Formula & Symmetry & System & Functional & Conduction-band effective mass [mₑ] \\
\hline
SrAl2Ge2O8 & P-3 & - & r2SCAN+D3(BJ)-ATM & 0.44 \\
alpha-ZrNCl & Pmmn & sheet, 2 layers & HSE06+D3(BJ) & 0.36 \\
Cl1 Cu1 Se1 Te1 & P2$_{1}$/c, #14 & two-dimensional crystal, 3 layers & r2SCAN+D3(BJ) & 1.48 \\
ZnCd3Te4 & P-43m & - & DFT-PBEsol & 0.06 \\